Within DFT (r2SCAN), S substituting for Cu at the Σ5 (310)[001] symmetric tilt grain boundary in θ-CuAl2 (GB solute coverage = 2.2 atoms nm⁻²) (remark: may include another fault beside the boundary; the solute changed the boundary's structure) is found to have a shortest S-Al distance of 2.31 Å, a shortest S-Cu distance of 2.32 Å, a Bader charge of the S solute of -1.84 e and an expansion normal to the boundary, relative to the clean one of 0.12 Å.